Calculations on Rh substituting for Y in beta-Y2Si2O7 (substitution level 1/6) with mTASK (remark: doubtful) yield a computed widest gap near the Fermi level of 2.895 eV. Calculations on Cd substituting for Mn in quadruple perovskite YMn3Al4O12 (substitution level 1/6) with LDA+U (remark: not the ground state; doubtful) yield a computed widest gap near the Fermi level of 1.896 eV and a computed gap between filled and empty levels of 0.000 eV. Calculations on CuAsO4 (I-4, tetragonal) with HSE06 yield a computed widest gap near the Fermi level of 3.025 eV and a computed gap between filled and empty levels of 2.434 eV. Calculations on CaY2ZrO6 (R3, rhombohedral) with RS-DDH yield a computed widest gap near the Fermi level of 7.030 eV and a computed gap between filled and empty levels of 7.030 eV.